α-cristobalite SiO2(101) with 4.9 single silanols per nm², loss peak (mostly the antisymmetric deformation of CH3 bonded to Si; the higher in wavenumber of 2 such) in the infrared difference spectrum (after less before, reacting groups only, field normal to the surface, 20 cm-1 line width) of the step O-SiMe3* + ZnEt2 → O-ZnEt* + SiMe3Et (earlier: SiMe3(NMe2) binds at O-H and loses NMe2 as HNMe2), 1.6 nm² cell / r²SCAN+rVV10 (remark: not checked against measurements; the product may have lower forms) / infrared intensity lost (per cell, as that of one line of the same height) 4.2 km/mol
amorphous HfO2 with 6.7 OH per nm², loss peak (mostly the O-H stretch of hydrogen-bonded OH bonded to two Hf) in the infrared difference spectrum (after less before, reacting groups only, field normal to the surface, 20 cm-1 line width) of the step O-H* + MoO2Cl2 → O-MoO2Cl* + HCl, 1.2 nm² cell / r²SCAN+rVV10 (remark: not checked against measurements; one small patch, and a learned potential made the glass; the product may have lower forms) / infrared intensity lost (per cell, as that of one line of the same height) 9.8 km/mol
β-Si₃N₄(0001) (NH₂: 6.0 nm⁻², NH: 6.0 nm⁻²), loss peak (mostly the C-H stretch of CH2 bonded to C and N) in the infrared difference spectrum (after less before, reacting groups only, field normal to the surface, 20 cm-1 line width) of the step N-Hf(NH2)(NEtMe)2* + NH3 → N-Hf(NH2)2(NEtMe)* + HNEtMe (earlier: Hf(NEtMe)4 binds at N-H and loses NEtMe as HNEtMe, then NH3 replaces the grafted group's NEtMe with NH2, releasing HNEtMe), 1.5 nm² cell / r²SCAN+rVV10 (remark: not checked against measurements; the product may have lower forms) / infrared intensity lost (per cell, as that of one line of the same height) 9.6 km/mol